First-principles data

1. (001)-oriented monoclinic Al<sub>2</sub>Pt<sub>8</sub>Rh surface in C2/m, 11.8 Å thick film: HSEsol calculated energy band gap 0.00 eV
2. (100)-oriented orthorhombic W<sub>4</sub>TaTi surface in Cmmm, 8.9 Å thick film: HSE06 calculated energy band gap 0.00 eV
3. tetragonal CuMgBaAs<sub>2</sub> in I-4m2: mBEEF calculated energy band gap 0.00 eV
4. ErTlSe2 in R-3m, (11-20) surface, 4.1 Å film: PBEsol (remark: doubtful: the gap is so narrow that the bands may be crossed or inverted) calculated energy band gap 0.07 eV
5. MgHgSe2 in I-42d, (110) surface, 6.4 Å film: HSE06 calculated energy band gap 2.42 eV
6. monoclinic Zn<sub>3</sub>NiZr in P2<sub>1</sub>/m: HSE06 calculated energy band gap 0.00 eV
7. (110)-oriented tetragonal Al<sub>5</sub>CuIr<sub>4</sub> surface in P4/mmm, 4.2 Å thick film: r²SCAN+SOC calculated energy band gap 0.00 eV
8. trigonal RbGeO<sub>6</sub>I in P312: r²SCAN+D3(BJ) calculated energy band gap 3.54 eV